Silicon on the arsenic site (site 2 of 2) in Cs<sub>2</sub>Mo<sub>3</sub>As<sub>3</sub> (P-6m2) (sublattice concentration 1/12) was studied in SevenNet-0 (machine-learned potential), where its substitutional energy equals 0.79 eV.
Within HSE06, Ti<sub>2</sub>N (10-10) (P-31m) (11.8 Å slab) is found to have a calculated energy gap of 0.00 eV.
Within TASK, iodine on the sulfur site in 1T-TaS<sub>2</sub> (P-3m1) (25% I-doped) is found to have a density of states within about 0.4 eV of the Fermi energy of 0.481 states/eV per atom.
Within HSE06, Cs<sub>2</sub>PdTeSe (Pmc2<sub>1</sub>) is found to have a mean bond length at the Se site for 2-fold coordination of 2.529 angstrom.
Ti<sub>4</sub>CoBi<sub>2</sub> (I4/mcm) was studied in HSE06 (remark: doubtful: it includes the strain energy of another functional's geometry), where its formation energy from the elements equals -0.27 eV per atom.
Chlorine on the silicon site in antifluorite Mg<sub>2</sub>Si (sublattice concentration 1/16) was studied in HSE06 (remark: doubtful: it includes the strain energy of another functional's geometry), where its substitutional energy equals 0.36 eV.
Within r²SCAN, AgCu<sub>3</sub>Zn<sub>4</sub> (P4/mmm) (remark: doubtful: the k-mesh, or the interpolation on it, may be too coarse) is found to have a lattice parameter a of 3.890 angstrom and a lattice parameter c of 7.001 angstrom.
The (010) surface of Zn2SnSiN4 (Pmn21) (11.2 Å film) was studied in r²SCAN, where its IP equals 5.39 eV.